First-principles data

Within PBEsol on HSE06 geometries, a N antisite on the B site in h-BN (at the measured lattice, charge -1, spin 1/2, about Cs symmetry, nucleus: B with 3 N at 1.43 to 1.44 Å, 2.43 Å from the atom with the most spin, mean of 2 alike) (remark: a lower, rearranged state exists) is found to have an a<sub>iso</sub>(¹¹B) of 14.2 MHz, an axial part b of the boron-11 hyperfine tensor (where A∥ = a + 2b) of 1.86 MHz, a ¹¹B nuclear quadrupole coupling eQV_zz/h of 3.26 MHz and a spin-up minus spin-down electron count in the atom's Voronoi cell of 0.012 electrons.